Calculated properties

DFT-r2SCAN run on InGaZnO₄ (amorphous, quench rate = 270 K/ps), O atom (bonded to 2 In, 1 Ga and 1 Zn at 2.00 to 2.45 Å), melt-quench model no. 8, without defects (remark: such values missed their lab check; a learned potential made the glass) finished: ¹⁷O quadrupolar coupling constant C_Q = 2.71 MHz, asymmetry ηQ of the quadrupole coupling tensor = 0.68